Calculated properties

crystal  system  functional  remark  C 1s binding energy (referenced to the vacuum level of the adsorbate-free surface, calibrated to one measured line) [eV]
(0001)-oriented α-Al2O3 with its surface hydroxylated to 15.3 bridging OH per nm²  C atom (in a molecule with no bond to the surface; bonded to 2 H and 2 C; one of 2 alike) of intact adsorbed Ru(EtCp)2, areal coverage of 0.73 per square nanometer  PBEsol ΔSCF on r2SCAN+rVV10 geometries  its lab check passed, but had no case like this  289.71
bare monoclinic HfO2(001)  C atom (bonded to 3 H and Si; one of 5 alike) of intact adsorbed SiMe3(NHSiMe3), coverage 0.95 per nm²  HSE06 ΔSCF on r2SCAN+rVV10 geometries  its lab check passed, but had no case like this; the surface is metastable, as it has a lower form; at best metastable, as a reacted form is lower; a bond of the surface opens  289.61
(101) surface of α-cristobalite SiO2 bearing 2.4 trimethylsiloxy and 2.4 OH groups per square nanometer  C atom (in a molecule with no bond to the surface; bonded to 2 O and C) of intact adsorbed CF3COOH, areal coverage of 0.61 per square nanometer  HSE06 ΔSCF on r2SCAN+rVV10 geometries  its lab check passed, but had no case like this; one of several forms of this termination; at best metastable, as a reacted form is lower; less sure, as electrons probably drifted into a level that the hole pulls down  295.22